DFT results

the gas-phase ligand exchange Ti(N(CH3)2)3Cp + Zn(C2H5)2 → Ti(N(CH3)2)2(C2H5)Cp + Zn(N(CH3)2)(C2H5) was studied in ωB97X-D3(BJ), where its new Ti–C bond length in the first product equals 2.12 Å, its MBO(Ti–C) for the new bond in the first product equals 1.08, its Hirshfeld partial charge on the Ti atom of the first product equals 0.41 e, its d(Zn–N) of the new bond in the second product equals 1.82 Å, its Mayer's bond order for the new zinc-nitrogen bond in the second-listed product equals 0.98 and its Zn Hirshfeld charge (product 2) equals 0.50 e.